DFT results

1. ordered Zn<sub>4</sub>As<sub>2.5</sub>P<sub>0.5</sub> in F-43m: r2SCAN meta-GGA density of states at the Fermi level 0.35 per eV per atom
2. Lu<sub>3</sub>CdN in Pm-3m: r2SCAN meta-GGA Re(ε) at 633 nm 12, Im(ε) at 633 nm 13
3. LaCoSb<sub>2</sub> in I4/mmm: r2SCAN meta-GGA density of states at the Fermi level with spin-orbit coupling 0.37 per eV per atom
4. RbTl<sub>5</sub>Cl<sub>6</sub> in C2/m: r²SCAN+SOC r2SCAN band gap with spin-orbit coupling 2.86 eV